Calculated properties

Q: What does SevenNet-l3i5 (machine-learned potential) give for Mn2VCo4Ga (Amm2) (remark: doubtful: it relaxed to a cell whose proportions differ from the given one's by over 8%)?
A: The highest Γ-point phonon frequency of the simulation cell is 282.7 cm^-1.

Task: estimate the PET-OMat-S (machine-learned potential) result for AgCu2Al2In2 (Amm2).
Answer: highest Γ-point phonon frequency of the simulation cell 246.7 cm^-1

Task: estimate the PET-OMAD-S+D3(BJ) (machine-learned potential) result for ordered Hf1.75Ti1.25N4 (Pm).
Answer: highest Γ-point phonon frequency of the simulation cell 823.9 cm^-1

Q: What does PET-MAD-S 1.6 (machine-learned potential) give for SrBiCuS2Te (Cmcm)?
A: The highest Γ-point phonon frequency of the simulation cell is 259.9 cm^-1.

Q: What does PET-MAD-S 1.6 (machine-learned potential) give for Ag3AuSn2Ti2Te8 (C2)?
A: The highest Γ-point phonon frequency of the simulation cell is 277.4 cm^-1 and the excess enthalpy over a mechanical mixture of Fmm2 Ag2SnTiTe4 and Fmm2 Au2SnTiTe4 is 0.374 meV/atom.

Task: estimate the PBEsol result for ordered CdSe0.5S0.5 (P-4m2).
Answer: highest Γ-point phonon frequency of the simulation cell 270.0 cm^-1 and excess enthalpy over a mechanical mixture of F-43m CdS and F-43m CdSe 5.722 meV/atom

Task: estimate the SevenNet-0 (machine-learned potential) result for Y3Al2N5 (Immm).
Answer: highest Γ-point phonon frequency of the simulation cell 655.1 cm^-1

Task: estimate the MACE-MPA-0 (machine-learned potential) result for Zn2Ag3 (C2/m).
Answer: highest Γ-point phonon frequency of the simulation cell 151.6 cm^-1